First-principles data

[PBEsol + SOC] NiIr2 (Immm): electron-phonon coupling strength = 0.34, proportion of the total e-ph coupling strength λ carried by the three lowest-lying branches = 41 %, superconducting transition temperature = 0.00 K, T_c^aniso = 0.00 K, renormalized Sommerfeld coefficient γ_0(1 + λ_ep) = 9.6 mJ/(K² mol of formula units), total density of states at E_F (spin up + spin down) = 1.02 per eV per atom